PBEsol run on diffusion of the Mo self-interstitial along the coincidence interface of tetragonal MoSi2(110) with Ti-terminated TiN(111), matched at 4:9 surface cells, rotated by 0.1°, TiN strained by 0.9% and 0.6% (remark: the same calculation in r2SCAN missed its lab check; an idealized interface; may depend on the cell's width; the defect's lowest form includes an antisite, and might come apart) finished: ΔE_seg (reference: same defect in bulk MoSi₂, negative = segregation favored) = -2.89 eV
r2SCAN with HSE06 band edges run on LiNbO3-type lithium metatantalate, Moᵢ defect (remark: a lower state may be missing; less sure for a partly filled d or f shell; the host's gap is unsure; the guest may have taken a host atom's site) finished: trap depth Ec − Et (0/+2) = 1.13 eV
r2SCAN-D4//ωB97X-D3(BJ) run on entrance-channel complex of the gas-phase WCl₅ + Si(NH₂)(OSiH₃)₃ → W(NHSi(OSiH₃)₃)Cl₄ + HCl reaction, doublet; second reactant: a molecular model of an amino group on oxide; surface modeled: silicon oxynitride (remark: not checked against measurements; strong spin-orbit coupling is left out) finished: ΔH_298 with respect to the isolated reactants = -106.9 kJ/mol
rev-vdW-DF2 run on NiCp(NO) adsorbed on Ni/Si-terminated NiSi(111) precovered with 5.2 Cl per nm², 1.16 nm² cell (remark: the layer rearranges into a higher form than its reference, and a lower one may exist; the search may have missed a lower arrangement of the layer) finished: shortest interfacial Ni–Si bond, adsorbate Ni to surface Si = 2.34 Å, shortest interfacial N–Si bond, adsorbate N to surface Si = 1.81 Å, shortest interfacial N–Ni bond, adsorbate N to surface Ni = 2.12 Å, shortest interfacial O–Si bond, adsorbate O to surface Si = 1.75 Å, longest nickel-carbon bond length in the adsorbate = 2.21 Å, r_max(C–C), adsorbate-internal bonds = 1.45 Å
HSE06 + one-dimensional multiphonon theory run on 3C-carborundum (F4̄3m), V_C defect, net spin 0 μB at charge +2 and 1 μB at charge +1 (remark: from an extrapolated curve; other routes probably dominate; such values missed their lab check badly, and real capture can be far faster) finished: electron capture cross-section σn at 300 K via direct multiphonon emission, defect charge q = +2 before capture = 2.1e-18 cm², electron capture cross-section σn at 150 K via direct multiphonon emission, defect charge q = +2 before capture = 4.8e-18 cm², electron capture cross-section σn at 450 K via direct multiphonon emission, defect charge q = +2 before capture = 1.2e-18 cm², electron capture coefficient Cn at 300 K by direct multiphonon capture, initial charge state +2 = 4.4e-11 cm³/s, activation energy of the electron capture cross-section near 300 K, charge state +2 = -0.03 eV
ωB97M-V/C-PCM//B3LYP-D4 run on reaction SiF₃-SiH₂SiH₃ + H2O (Si-Si cleavage, aqueous, Si cluster model), 3 further explicit waters, in pure water, associative path (remark: this method missed its lab check; the change with temperature is unreliable) finished: log10 of the reaction rate per bond in 1/s from the Eyring equation for pure water at 80 °C = -3.5, log10 of the reaction rate per bond in 1/s from the Eyring equation for pure water at 160 °C = -1.9
r2SCAN ΔSCF run on wurtzite gallium mononitride, Li_Ga–Hᵢ complex, charge -1, atom: Ga with 4 N at 1.91 to 1.97 Å and 1 Li at 2.66 Å, 2.7 Å from the defect (remark: such values missed their lab check, which had only other elements) finished: change in gallium 2p binding energy from its perfect-crystal value = -0.56 eV, Ga 2p initial-state CLS vs. defect-free bulk = -0.54 eV, final-state contribution to the Ga 2p core-level shift relative to the perfect crystal = -0.02 eV
rev-vdW-DF2 run on CH₃OH* → CH₃O* + H* on Ru(0001) with 1.9 nm⁻² of preadsorbed 1,3-cyclohexadiene, 1.59 nm² cell, chd: 1,3-cyclohexadiene finished: breaking O-H bond distance at the TS = 1.41 Å, TS imaginary mode frequency with a frozen slab (absolute value) = 1163 1/cm, net charge on the adsorbate at the saddle point (Bader partitioning) = -0.41 e, ΔE_ZPE‡ for the forward reaction = -0.22 eV
rev-vdW-DF2 run on surface reaction HCOOH* → HCO* + OH* on Ir(111) precovered with 1.9 (Cp)/nm², 1.61 nm² cell (remark: not checked against measurements; the layer has a lower arrangement that the search missed) finished: reaction energy for separately adsorbed reactants and products = -0.02 eV
PBEsol ΔSCF on r2SCAN+rVV10 geometries run on hydroxylated (1̄11) surface of monoclinic ZrO₂ with 4.5 bridging OH groups per nm², C atom (in C6H18N3Ti; bonded to 3 H and N; one of 6 alike) of the adsorbed product of the step O-H* + Ti(NMe2)4 → O-Ti(NMe2)3* + HNMe2, coverage 0.75 per nm² (remark: not checked against measurements; the product may have lower forms) finished: C 1s binding energy shift with respect to C bonded to 3 H and N in gaseous tetrakis(dimethylamido)titanium, average of 8 such atoms = -0.85 eV
one-shot HSE06 on r2SCAN+rVV10 orbitals and geometries run on a free-standing (100) film of 8 cation layers cut from tetragonal (P42/nmc) Hf0.5Zr0.5O2, indexed on a 3.6 × 3.6 × 5.2 Å cell, Hf and Zr in alternate planes, 1×2 cell, bare (remark: not checked against measurements; it may have no barrier to the lower form; only metastable; the k-mesh can miss a band edge) finished: ionisation energy on the higher-vacuum-level side = 6.85 eV, ionization energy of the surface with the lower vacuum level = 6.48 eV, electron affinity (E_vac − EC), higher-E_vac face = 2.15 eV, E_vac − E_CBM on the side where the vacuum level is lower = 1.78 eV, calculated energy gap (counting any surface states) = 4.70 eV
r2SCAN+rVV10 run on a shorted capacitor of polar (Pca21) Hf0.5Zr0.5O2 (001) between Ta-ended TaN(111) electrodes, 8 cation planes thick, ordered alloy, rock-salt TaN strained to fit the film, abrupt single-domain model, polarization counted from cubic fluorite, with 1 O added for each outermost cation at its top interface, polarized away from the top interface (remark: the same calculation in HSE06 missed its lab check) finished: conduction-band offset from the electrode Fermi level (P away from the interface) = 0.88 eV, electron barrier height for polarization directed toward the interface = 1.80 eV, hole barrier height for polarization directed away from the interface = 3.74 eV, φBp at the interface where P points from the film into the electrode = 2.83 eV
r2SCAN run on Sc₃OsC₄ (Immm) (remark: not checked against measurements; the lattice has imaginary phonons at 295 K in one or more functionals) finished: Fermi surface area (both spin channels included) = 17.1 Å⁻², mean Fermi velocity vF = 4.62 ×10⁵ m/s, Fermi-level DOS per atom = 0.280 states/(eV atom)
finite-field PBEsol run on hydroxylated α-cristobalite SiO₂(101) (single silanols, 4.9 OH/nm²), those unreacted O-H bonds that were held in place (4 per cell) around the step O-HfI3* + NH3 → O-HfI2(NH2)* + HI (earlier: HfI4 binds at O-H and loses I as HI), 1.6 nm² cell (remark: not checked against measurements; another conformer than in r2SCAN+rVV10; each bond is taken as a local mode) finished: total infrared stretching intensity before the reaction step, polarised perpendicular to the surface = 253 km/mol
rev-vdW-DF2 run on Mo(110) (clean), band of the C-H stretch of CH3 bonded to Mo and Si (the higher in wavenumber of 2 such; 2 modes per cell) at the reacting site before the step Cl* + SiMe3* → SiMe3Cl (earlier: SiMe3Cl dissociates at its bond to Cl), 1.1 nm² cell (remark: such values missed their lab check in r2SCAN+rVV10) finished: harmonic freq. (intensity-weighted avg.) = 2944 1/cm
optB88-vdW on rev-vdW-DF2 geometries run on unmodified rhodium (111), ordered monolayer of the thiol C7H8S (R-SH → RS* + ½ H2, R = benzyl), 3.22 molecules per nm², 1 per cell (remark: this kind of calculation missed its lab check; such changes were mostly too negative; noisy by about 0.05 eV) finished: work function change upon coating = -1.36 eV
r2SCAN+rVV10 run on shorted FeCAP made of (001)-oriented Pca21 Hf₀.₅Zr₀.₅O₂ and Nb(110) electrodes, 8 cation planes thick, ordered alloy, bcc Nb strained to fit the film, abrupt single-domain model, polarization counted from cubic fluorite, polarized from bottom to top, with one O moved from the film's outermost layer into the electrode at the bottom interface, one per 79 Å², neutral cell (remark: this method missed its lab check) finished: reaction energy for oxygen transfer from the film into the electrode = 0.96 eV
r2SCAN on HSE06 geometries run on elemental silicon-I, Pt_Si–Sb_Si complex, charge 0, spin 1/2, about Cs symmetry, nucleus: Si with 3 Si at 2.33 to 2.35 Å and 1 Sb at 2.53 Å, 4.07 Å from the atom with the most spin finished: atomic spin population (Voronoi partitioning) = 0.035 electrons
r2SCAN on HSE06 geometries run on rutile TiO2 (P42/mnm), Ga on Ti's site next to a vacancy of O, charge +2, spin 1/2, about C1 symmetry finished: summed spin population Σρ(Ga) = -0.01 electrons, summed spin population Σρ(O) = 1.07 electrons, summed spin population Σρ(Ti) = -0.06 electrons
transition-state theory with Eckart tunneling on PW6B95-D3(BJ)//ωB97X-D3(BJ) run on gas-phase oxidative addition Ir(hfac)(CO) + N2H4 → Ir(hfac)(NH2)2(CO), hfac: hexafluoroacetylacetonate (remark: the same calculation in ωB97M-V missed its lab check on rates; spin-contaminated; overstated, as the saddle lies below the reactants; may be far slower at low pressure) finished: log₁₀ of the second-order rate constant (cm³ molecule⁻¹ s⁻¹) in the infinite-pressure limit at 100 °C = -13.0, log₁₀ of the second-order rate constant (cm³ molecule⁻¹ s⁻¹) in the infinite-pressure limit at 200 °C = -13.3, log₁₀ of the second-order rate constant (cm³ molecule⁻¹ s⁻¹) in the infinite-pressure limit at 300 °C = -13.5, log₁₀ of the second-order rate constant (cm³ molecule⁻¹ s⁻¹) in the infinite-pressure limit at 400 °C = -13.6
HSE06 on r2SCAN geometries run on amorphous oxide with a metal composition of In:Ga:Zn = 1:1:4, O atom (bonded to 2 In and 2 Zn; 3.05 Å from the defect) (the lower in coupling of 2 such) at an O vacancy holding one H (charge -1; as H on metal; the missing O was bonded to 1 In, 1 Ga and 2 Zn; nearest metals Ga at 1.9 Å, Zn at 2.1 Å, In at 2.4 Å, Zn at 2.6 Å and In at 3.3 Å) (remark: such values missed their lab check; a learned potential made the glass; it may ionize in a larger cell; metals trap two of the electrons, and in HSE06 such forms are almost never as stable as charge +1) finished: ¹⁷O quadrupole coupling C_Q (eQV_zz/h) = 1.88 MHz
HSE06 run on ordered GeSe₀.₂₅S₀.₇₅ (P1̄), Ruᵢ defect, an ordered alloy finished: Ru–Ge nearest-neighbour bond length for charge +2 = 2.35 Å, Ru–S nearest-neighbour bond length for charge +1 = 2.38 Å, Ru–S nearest-neighbour bond length for charge 0 = 2.35 Å, Ru–S nearest-neighbour bond length for charge -1 = 2.32 Å, Ru–S nearest-neighbour bond length for charge -2 = 2.30 Å
PBEsol run on wurtzite-structure AlN containing 4.17 at.% strontium and 4.17 at.% hafnium relative to total cations, stress-free, one quasi-random Al44Sr2Hf2N48 cell, lowest unconstrained path found for polarization reversal in 48 formula units (remark: not checked against measurements) finished: barrier height for polarization switching = 75.6 meV per formula unit
ωB97M-V/SMD//B3LYP-D4 run on wet-chemical oxidation of the In-As bond in InAs (In(OH)₂(H₂O)-AsH₂ cluster) by aqueous H₂O₂ containing H₃O⁺, 3 further explicit waters, etchant at 1 mol/L, its parts already together, multistep oxidation (remark: this method missed its lab check; the vibrations don't confirm a saddle; includes the metal's uptake of water; the metal may hold too few waters) finished: ΔG(TS3, In–As cleavage) vs. separated reactants at 25 °C = -310.0 kJ/mol